DFT results

[rev-vdW-DF2] Zr2TaTe6 (C2/m): volume per atom = 28.6 Å^3/atom
[optB86b-vdW] Ru2Sn3Pb (Fmm2): volume per atom = 20.2 Å^3/atom
[DFT (PBEsol)] V3Zn (Pm-3m, No. 221), magnetic moments reversed on every other (111) plane: volume per atom = 13.1 Å^3/atom
[DFT (PBEsol)] barium hexafluoridorhodate(IV) (R-3m, No. 166): volume per atom = 14.2 Å^3/atom
[r2SCAN+D3(BJ)] TeSe (P1): volume per atom = 30.1 Å^3/atom
[hybrid DFT (HSE06)] TiWIr6 (P-6m2, No. 187): volume per atom = 14.2 Å^3/atom
[DFT (r2SCAN)] BaAg2SiS3Se (Cmm2): volume per atom = 23.9 Å^3/atom
[PET-OMat-S (machine-learned potential)] Y4Zn3Ga (R-3m), +2.4% uniaxial strain along [1-100]: volume per atom = 23.2 Å^3/atom